{"compound": "Cd3ZnTe2Se2", "space_group": "Cmm2, no. 35", "system": "ε_[010] = +1.5%, uniaxial", "method": "DFT-PBEsol", "calculated VBM–CBM gap [eV]": 0.52}
{"compound": "In2GeGa2Te5", "space_group": "R3m, no. 160", "method": "PET-OMat-S (machine-learned potential)", "ΔHf [eV per atom]": -0.22}